the reaction ZrF4* → ZrF3* + F* on Al-terminated D023-ZrAl3(110) by r2SCAN+rVV10//rev-vdW-DF2 (remark: this method puts whole depositions too far uphill) → reaction energy relative to isolated adsorbed species, without coadsorbate interactions 0.76 eV
amorphous ternary oxide containing indium and gallium in a mole ratio of 1 to 1, In atom (bonded to 5 O; to 4 O without the defect; 2.63 Å from the defect) at an O vacancy holding one H (charge -1; as H on metal; the missing O was bonded to 1 In and 2 Ga; nearest metals Ga at 2.0 Å, Ga at 2.2 Å, In at 2.3 Å, In at 2.8 Å and In at 3.5 Å) by HSE06 on r2SCAN geometries (remark: such values missed their lab check, which had only other elements; a learned potential made the glass; metals trap two of the electrons, and in HSE06 such forms are almost never as stable as charge +1; includes a lasting rearrangement of the glass) → C_Q (e²qQ/h) of ¹¹⁵In -327 MHz
reaction Ir(CH2CHCHCH2)* + O* → Ir* + CH2CHCH(CH2)O* on Ir(100) by harmonic transition-state theory on rev-vdW-DF2 (remark: this method missed its lab check on barriers; the saddle is only one stage's, and another may be higher; DFT didn't follow the whole path) → log10(kf/s⁻¹) at 200 °C, per site at unit coverages -6.4, log10(kf/s⁻¹) at 300 °C, per site at unit coverages -3.2, log10(kf/s⁻¹) at 400 °C, per site at unit coverages -0.9, log10 of the reverse reaction rate per site in s⁻¹ at unit coverages and 300 °C 2.9
In dangling bond (backed by two As and two O) with Si in place of the In near the interface of Al2O3 on In-terminated InAs(001), 1.0 Å into the InAs from interface 1, the upper cation-terminated (001) face of InAs against Al2O3 by r²SCAN (remark: one site in one model; shallow levels aren't counted) → charge state stable throughout the band gap of InAs 1 e
CH3OH(ad) → CH3O(ad) + H(ad) on Cp/Ru(10-15) (Cp precoverage 1.8 × 10¹⁴ cm⁻²), 1.69 nm² cell by rev-vdW-DF2 (remark: this method missed its lab check on clean surfaces' barriers) → intrinsic activation energy of the surface step, from the adsorbed reactant 0.56 eV, reverse reaction barrier with respect to separately adsorbed products 1.48 eV
hydroxylated α-Al2O3(0001) with a bridging OH density of 15.3 nm⁻², band of the O-H stretch of weakly hydrogen-bonded OH bonded to two Al (one mode per cell) at the reacting site after the step O-H* + SiPh(OMe)3 → O-SiPh(OMe)2* + MeOH, 1.4 nm² cell by GGA-PBEsol (remark: the product may have lower forms) → mean length of the bonds involved in the stretch 0.973 Å
amorphous ternary oxide containing indium and zinc in a mole ratio of 5 to 1, In atom (bonded to 6 O; 3.55 Å from the defect) at an O vacancy (charge +2; the missing O was bonded to 3 In; nearest metals In at 2.3 Å, In at 2.5 Å, In at 3.0 Å, In at 3.6 Å and In at 3.7 Å) by r²SCAN (remark: such values missed their lab check, which had only other elements; a learned potential made the glass; includes a lasting rearrangement of the glass; the sign means little, as η is near 1) → C_Q (e²qQ/h) of ¹¹⁵In -169 MHz, EFG tensor asymmetry 0.96
(0001) surface of α-quartz SiO2 with 9.7 geminal silanols per nm², after 9.7 OH/nm² have been substituted by F, one impact of a neutral 50 eV Ar atom, incident along the normal, on a line that passes 1.19 Å from F 1.3 Å above the top and 1.39 Å from Si at the top, slab at 0 K, depths below the host's highest atom, negative above it by r2SCAN molecular dynamics (remark: one trajectory, not a mean) → shortest projectile–atom distance in the 0.8 fs snapshot 3.25 Å, shortest projectile–atom distance in the 5 fs snapshot 2.65 Å, shortest projectile–atom distance in the 9.2 fs snapshot 2.10 Å, shortest projectile–atom distance in the 13.5 fs snapshot 1.68 Å, shortest projectile–atom distance in the 18.2 fs snapshot 1.66 Å, shortest projectile–atom distance in the 23.2 fs snapshot 2.09 Å
Si(100)-(2×1), with one Br on each dimer atom, C atom (in C2H6Ga; bonded to 3 H and Ga; one of 2 alike) of reacted GaMe3 (split into C2H6BrGa (with Br from the slab, with no bond to the surface) and CH3 (on Si)), coverage 0.85 per nm² by HSE06 ΔSCF on r2SCAN+rVV10 geometries (remark: its lab check passed, but had no case like this; other products may be lower) → C 1s core-level binding energy (CLBE, from the surface's pre-adsorption vacuum level, aligned to one measured peak) 289.09 eV
hydroxyl-terminated hexagonal La2O3(0001) with a surface OH density of 10.0 nm⁻², O atom (in C2H6AlO; bonded to H and Al, and to La of the surface; accepting 2 H bonds from O) of the adsorbed product of the step O-AlEt2* + H2O → O-AlEt(OH)* + C2H6 (earlier: AlEt3 monomer binds at O-H and loses Et as C2H6), coverage 0.83 per nm² by r2SCAN ΔSCF on r2SCAN+rVV10 geometries (remark: its lab check passed, but had no case like this; one of several forms of this termination; the surface is metastable, as it has a lower form; the substrate's O line converged slowly; the product may have lower forms) → initial-state contribution to the O 1s core-level shift relative to the substrate peak 1.83 eV
W_Si near the Si4O5N2/Si(001) interface, 1.4 Å into the amorphous Si4O5N2 from interface 2, at a site bonded to 1 N + 3 O by HSE06 (remark: one site in one model; includes a wider rearrangement of the stack; its rebonding leaves an atom further out short of a bond; this method missed its lab check; includes rebonding) → 1D configuration coordinate offset ΔQ, charge states 0/-1 9.5 amu^½ Å
hydroxylated SnO2(110) surface of rutile carrying 4.7 terminal plus 4.7 bridging OH per nm², surface O atom (bonded to 2 Sn, and to Zn of the adsorbate; 0.7 Å below the adsorbate-free surface's top heavy atom) beside the adsorbed product of the step O-H* + ZnEt2 → O-ZnEt* + C2H6, coverage 0.78 per nm² by PBEsol ΔSCF on r2SCAN+rVV10 geometries (remark: its lab check passed, but had no case like this; the product may have lower forms) → O 1s core-level binding energy (CLBE, from the surface's pre-adsorption vacuum level, aligned to one measured peak) 535.82 eV, binding energy offset of the oxygen 1s photoemission peak from the substrate's own peak -0.12 eV
aqueous cleavage of the Si-N bond of SiCl(OH)2-NHSiH3 (a cluster model of nitride with leftover Cl) by water (helped by NH3), 3 further explicit waters, etchant at 1 mol/L, associative path by B3LYP-D4/C-PCM (remark: this method missed its lab check; ωB97M-V's Si-N barriers are far below those from measured etch rates) → Gibbs energy change at 25 °C on going from the structure at the foot of the ωB97M-V barrier to the one at its top 70.7 kJ mol⁻¹
amorphous In-Ga-Zn oxide (In:Ga:Zn = 10:1:1), O atom (bonded to 3 In; 3.60 Å from the defect) at an O vacancy holding one H (charge +1; as H on metal; the missing O was bonded to 1 In, 1 Ga and 1 Zn; nearest metals Ga at 1.8 Å, Zn at 2.0 Å, In at 2.2 Å, In at 3.3 Å and In at 3.7 Å) by r²SCAN (remark: not checked against measurements; a learned potential made the glass; the structure isn't a minimum in HSE06; without the cell's charged background, about 0.2 eV higher per unit of positive charge; with the core hole its sign may differ) → O 1s binding energy shift in the initial-state approximation, relative to the O mean in the pristine film -0.34 eV, initial-state O 1s core-level shift (CLS) from the same atom's binding energy in the pristine structure 0.11 eV
amorphous ternary oxide containing indium and zinc in a mole ratio of 1 to 5, Zn atom (bonded to 5 O; 3.49 Å from the defect) at an O vacancy (charge +2; the missing O was bonded to 2 In and 2 Zn; nearest metals In at 2.2 Å, Zn at 2.2 Å, In at 2.4 Å, Zn at 2.5 Å and Zn at 3.2 Å) by LAK on r2SCAN geometries (remark: such values missed their lab check; a learned potential made the glass; the structure isn't a minimum in HSE06) → electric quadrupole interaction constant C_Q(⁶⁷Zn) 30.5 MHz
monoclinic HfO2 in P21/c, Lu on Hf's site next to Nb on Hf's site, charge -1, spin 1/2, about C1 symmetry, nucleus: O with 1 Hf at 2.01 Å, 1 Nb at 2.02 Å and 1 Lu at 2.25 Å, 2.02 Å from the atom with the most spin by r2SCAN on HSE06 geometries → e²qQ/h for ¹⁷O -1.68 MHz, Voronoi atomic spin population ρ 0.039 electrons
missing O atom near the interface of amorphous ZrO2 with amorphous Al2O3, 0.1 Å into the amorphous Al2O3 from interface 1, at a site bonded to 2 Al + 1 Zr by HSE06 (remark: one site in one model; a metastable level; the glass itself may hold the carrier; includes a wider rearrangement of the stack; not converged with the cell's size; a lower structure may be missing; this method missed its lab check; includes rebonding) → vertical charge transition level above the VBM of amorphous ZrO2 (charge +1 → +2) 2.49 eV, E(q = +2, geometry of q = +1) − E(q = +2, relaxed geometry) 2.23 eV, 1D configuration coordinate offset ΔQ, charge states +2/+1 19.5 amu^½ Å
Nb4N3 in I4/mmm, tetragonal, interstitial Os diffusion by RPBE on r2SCAN geometries (remark: not checked against measurements) → migration energy in the (001) plane 2.61 eV, upper bound on the barrier to 3D long-range migration, Em 3.21 eV, formation energy of the highest transition state for Os migration, referenced to bulk Os 8.68 eV
β-gallia, Ga-site Pt, charge 0, spin 1/2, on the Ga site with 6 O at a mean 2.00 Å, about C1 symmetry, nucleus: Ga with 6 O at 1.93 to 2.13 Å, 3.13 Å from the atom with the most spin by HSE06 → ⁶⁹Ga quadrupolar coupling constant CQ 16.3 MHz, asymmetry parameter of the electric-field-gradient (EFG) tensor 0.46, Voronoi atomic spin population ρ -0.001 electrons, integrated s spin density inside the atomic PAW sphere -0.001 electrons, site-projected net spin of p character (PAW sphere) -0.001 electrons
vitreous SrTiO3, reaction Sr-O + H2 → Sr-H + H-O of one molecule with one Sr-O bond, at one 2.59 Å bond picked as typical, with the attacked Sr bonded to 7 O, and the leaving O to 1 Ti and 3 Sr at angles of 89°, 97° and 110° to the bond, in the product by r2SCAN+rVV10 (remark: a learned potential made the glass; other bonds change too; reducing the cations instead may be far more favourable; the attacked bond doesn't fully break) → distance between the attacked Sr and the leaving O 2.77 Å, distance of the molecule's attacking hydrogen atom from the attacked strontium atom 2.64 Å, interatomic distance between the reacting molecule's attacking H and the migrating H 2.13 Å, separation between the departing oxygen and the hydrogen being transferred 1.02 Å
In-Ga-Zn oxide (amorphous, 3:2:1 metal atomic ratio), O atom (bonded to 2 In, 1 Ga and 1 Zn at 1.91 to 2.23 Å), defect-free, quenched sample 7 by r2SCAN with semicore states (remark: such values missed their lab check; a learned potential made the glass) → C_Q (e²qQ/h) of ¹⁷O -1.24 MHz
gas-phase dissociative ionization e⁻ + MgCp(tBu) → MgCp⁺ + tBu + 2 e⁻ by PBE0-D3(BJ)//ωB97X-D3(BJ) (remark: not checked against measurements) → 0 K thermochemical threshold energy 8.51 eV
amorphous ternary oxide containing gallium and zinc in a mole ratio of 1 to 5, O atom (bonded to 1 Ga and 3 Zn at 1.83 to 2.14 Å), defect-free, quenched sample 7 by r2SCAN with semicore states (remark: such values missed their lab check; a learned potential made the glass) → C_Q (e²qQ/h) of ¹⁷O 2.45 MHz
monoclinic zirconium oxide, defect pair of O-site C and Zr-site Si, charge -1, spin 1/2, on the O site with 4 Zr at a mean 2.21 Å, about C1 symmetry by r2SCAN on HSE06 geometries (remark: this charge is never the stable one) → N↑ − N↓ summed over all C atoms 0.71 electrons, N↑ − N↓ summed over all O atoms 0.18 electrons, N↑ − N↓ summed over all Si atoms 0.00 electrons, N↑ − N↓ summed over all Zr atoms 0.10 electrons